crystal, symmetry, case, method, remark, result, lab value
tetragonal Co2NiSi6, "I4/mmm, no. 139", -, DFT (PBEsol), -, DOS(EF) 0.234 states/eV per atom, -
monoclinic MoTe4W, "C2/m, no. 12", "two-dimensional crystal, layer count 2", SCAN, -, valence band maximum below the vacuum level 4.82 eV, -
TiO2-II, Pbcn, "(010) surface, 10.9 Å film", DFT (PBE), -, valence band maximum below the vacuum level 7.15 eV, TiO2 (phase not stated): ionisation energy = 7.3 eV
Mg2Pb, -, "(110) film, about 10 Å thick, with Sn for the outermost Pb", DFT (PBE), -, average nearest-neighbor distance ⟨dNN⟩ 2.940 Å; geometric thickness (center to center of the outermost atoms) 7.492 Å; distance from a substituted site to the nearest host atom in the film 2.911 Å, -
trigonal HgS2Zn, "P3m1, no. 156", "(11-20) face, t_film = 3.9 Å", HSE06@PBE, -, theoretical bandgap energy 3.24 eV, -
MoS4Ta, -, two-dimensional crystal, DFT (PBEsol), -, workfunction 5.98 eV, -
monoclinic C4Ta3Ti, "C2/m, no. 12", "sulfur-for-carbon substitution (next to 5 Ta and 1 Ti), with 12.5% sulfur", DFT (PBEsol), -, density of states within about 0.4 eV of the Fermi energy 0.286 states/eV per atom, -
RuCo6, C2/m, -, DFT (PBEsol), -, smallest interatomic separation 2.420 Å, -
PbSe, -, two-dimensional crystal, DFT (PBEsol), -, theoretical bandgap energy 1.10 eV, -
hexagonal N6Nb3TaV2, "P-62m, no. 189", -, PET-OMAD-S (machine-learned potential), without LO-TO splitting, maximum zone-center phonon frequency (no LO-TO splitting) 651 1/cm, -
orthorhombic GeO4Si, "Pmmm, no. 47", -, DFT (PBE), doubtful: it includes the strain energy of another functional's geometry, E_form -2.01 eV per atom, -
rhombohedral AlGaIn2O6, "R3, no. 146", -, DFT (PBE), doubtful, hole eff. mass (directional harmonic avg.) 1.969 m0, -
monoclinic Ga3SeTe2, "Cm, no. 8", "two-dimensional crystal, layer count 2", HSE06@PBE, doubtful, electron affinity 3.65 eV, -
trigonal GaLiS2, "P3m1, no. 156", "(11-20) face, t_film = 15.2 Å", DFT (PBE), -, electron affinity 4.35 eV, -
orthorhombic MnP, "Pnma, no. 62", "(100) face, t_film = 10.3 Å", SevenNet-l3i5 (machine-learned potential), -, surface energy σ 2.27 J/m2, -
Al5PAs4, R3m, "(11-20) surface, 6.0 Å film", DFT (PBE), -, valence band maximum below the vacuum level 5.39 eV, -